DFT results

## BiSbSe3 in R3m, neutral Sb vacancy
r2SCAN+rVV10 results
change of the net moment by a vacancy: 0.00 μB

## Mn4AlN5 in R-3m, neutral N vacancy
DFT-r2SCAN results
change of the net moment by a vacancy: 0.14 μB

## Tm15Co16Ni17 in F-43m, neutral Ni vacancy
DFT-r2SCAN results
remark: 4f moments left out
change of the net moment by a vacancy: -0.40 μB

## Ca4GeTe2 in I-42d, neutral Te vacancy
r2SCAN+rVV10 results
change of the net moment by a vacancy: 0.00 μB

## Na2B5C2N3 in C2, neutral N vacancy
DFT-r2SCAN results
change of the net moment by a vacancy: 1 μB

## K2Cd3Te4 in Pm, neutral Cd vacancy
r2SCAN+rVV10 results
change of the net moment by a vacancy: 0.00 μB

## LuY2CuO6 in Cmme, neutral O vacancy
DFT-r2SCAN results
change of the net moment by a vacancy: 2 μB

## Gd16Ga8O35 in P1, neutral Ga vacancy
DFT-r2SCAN results
change of the net moment by a vacancy: 1 μB

## Ag15Hg(AsO4)(SO4)3Te4 in R3, neutral Ag vacancy
DFT-r2SCAN results
change of the net moment by a vacancy: 0.00 μB

## Sc2Te2Se in C2/c, neutral Se vacancy
r2SCAN+rVV10 results
change of the net moment by a vacancy: 1.6 μB

## K5AgP2 in P63/mmc, neutral Ag vacancy
DFT-r2SCAN results
change of the net moment by a vacancy: 0.99 μB

## SrPbS2 in R-3m, neutral Pb vacancy
r2SCAN+rVV10 results
change of the net moment by a vacancy: 0.00 μB

## BaPdPt2 in C2/m, neutral Pd vacancy
DFT-r2SCAN results
change of the net moment by a vacancy: 0.00 μB

## VWO4 in Pbcn, neutral O vacancy
DFT-r2SCAN results
change of the net moment by a vacancy: 1.13 μB

## AuInO2 in C2/m, neutral In vacancy
DFT-r2SCAN results
change of the net moment by a vacancy: 2.66 μB

## Ba13Ta16O48 in Fm-3m, neutral O vacancy
DFT-r2SCAN results
change of the net moment by a vacancy: 0.00 μB

## GaZr4N4 in R3m, neutral Ga vacancy
DFT-r2SCAN results
change of the net moment by a vacancy: 0.66 μB

## Li2Tl3AgIn6Se12 in Cm, neutral In vacancy
r2SCAN+rVV10 results
change of the net moment by a vacancy: 0.00 μB

## ScHf6N8 in Fm-3m, neutral N vacancy
DFT-r2SCAN results
change of the net moment by a vacancy: 0.00 μB

## Li2TiN2 in P-3m1, neutral N vacancy
DFT-r2SCAN results
change of the net moment by a vacancy: 0.00 μB

## Zn2GeTe4 in I-42m, neutral Ge vacancy
r2SCAN+rVV10 results
change of the net moment by a vacancy: 0.00 μB

## AgHg2InS4 in I-42m, neutral Ag vacancy
DFT-r2SCAN results
change of the net moment by a vacancy: 0.00 μB

## Be10Ge3Te16 in P-43n, neutral Ge vacancy
r2SCAN+rVV10 results
change of the net moment by a vacancy: 0.00 μB

## Cs7GeAs7S15 in P1, neutral As vacancy
r2SCAN+rVV10 results
change of the net moment by a vacancy: 1 μB

## Sr2Ag5Zn5 in Pmmm, neutral Zn vacancy
DFT-r2SCAN results
change of the net moment by a vacancy: 0.00 μB

## Th3MnSi5 in P-62m, neutral Mn vacancy
DFT-r2SCAN results
change of the net moment by a vacancy: 3.92 μB

## Ba3ZnTa2O9 in P-3m1, neutral O vacancy
DFT-r2SCAN results
change of the net moment by a vacancy: 0.00 μB

## Rb8PbSn3Te12 in C2, neutral Te vacancy
HSE06+D3 results
change of the net moment by a vacancy: 0.00 μB

## Zr5AgIn2 in Cmmm, neutral Zr vacancy
DFT-r2SCAN results
change of the net moment by a vacancy: 0.00 μB

## ThPtIn in P-62m, neutral In vacancy
DFT-r2SCAN results
change of the net moment by a vacancy: 0.00 μB

## Mn2Co5Si12 in P4/mmm, neutral Mn vacancy
DFT-r2SCAN results
change of the net moment by a vacancy: 3.66 μB

## GaHf6N3 in P21/m, neutral N vacancy
DFT-r2SCAN results
change of the net moment by a vacancy: 0.00 μB